Computed values

Crystal & Space group & Case & Functional & Volume per atom [Å³/atom] \\
\hline
GeSi2N4 & Pm & +1.5% biaxial strain in the (100) plane & MACE-MPA-0 (machine-learned potential) & 11.4 \\
FeTb3B7 & Cmcm, No. 63 & - & GGA-PBE & 11.5 \\